Computed values

According to LAK on r²SCAN geometries, an In atom (bonded to 5 O; 3.84 Å from the defect) at two interstitial H from a split H2 (charge 0; as one H on metal and a hydroxyl; the metals nearest to either H are Zn at 1.6 Å, Zn at 2.4 Å, Zn at 2.4 Å, Zn at 2.5 Å and In at 2.6 Å) in amorphous indium-zinc oxide (1:2 In:Zn) (remark: such values missed their lab check, which had only other elements; a learned potential made the glass) has a nuclear quadrupole interaction constant C_Q(¹¹⁵In) of 226 MHz.
At the DFT (r2SCAN) level, the 12 O atoms (those within 4 Å of the defect) at an O vacancy (charge +2; the missing O was bonded to 3 Ga; nearest metals Ga at 1.6 Å, Ga at 2.0 Å, Ga at 2.1 Å, Ga at 3.6 Å and Ga at 3.6 Å) in a-Ga2O3 (remark: not checked against measurements; a learned potential made the glass; includes a lasting rearrangement of the glass; without the cell's charged background, about 0.2 eV higher per unit of positive charge) shows an initial-state contribution to the mean oxygen 1s binding-energy shift from the same atoms in the absence of the defect of 0.14 eV.
According to optB88-vdW//rev-vdW-DF2, NH adsorbed on Ir(100) (slab area 1.19 × 10⁻¹⁴ cm² per cell) (remark: the surface itself rearranges; lies above a mixture of thinner and denser layers in rev-vdW-DF2) has an adlayer formation energy per adsorbate at 9.2/nm², with gaseous NH3 and H2 as reference states of 0.16 eV.
According to optB88-vdW//rev-vdW-DF2, the reaction N2H4* → 2 NH2* on Ru(10-15) precovered with 2.4 Me-amd per nm² (1.69 nm² cell, Me-amd: N,N'-dimethylacetamidinate) (remark: the same calculation in rev-vdW-DF2 missed its lab check on clean surfaces' barriers) has an activation barrier relative to the adsorbed reactant of 0.30 eV and a reverse E_a relative to isolated adsorbed products of 2.32 eV.